Calculated properties

1. Na2BiNpO6 (space group No. 14): r2SCAN nearest neighbours (Np–O) 2.01 Å, nearest neighbours (Bi–O) 2.31 Å, nearest neighbours (Na–O) 2.36 Å
2. Y4RhCu3 (space group No. 25): r2SCAN elastic constant (C44) 34.2 GPa, elastic constant (C55) 20.4 GPa, elastic constant (C66) 32.2 GPa
3. CaMg3Pd2 (space group No. 191): r2SCAN absorption of a small sphere in water (400 to 700 nm) 39 μm²/μm³, absorption of a small sphere in water (700 to 1350 nm) 3.1 μm²/μm³
4. SrCu2SiSe4 (space group I222): r2SCAN electron density of states mass 0.40 m_e, effective density of conduction states at 300 K 6.3e+18 per cm³, distance to the next conduction band 1.30 eV, hole mass 0.44 m_e, hole density of states mass 0.45 m_e, effective density of valence states at 300 K 7.5e+18 per cm³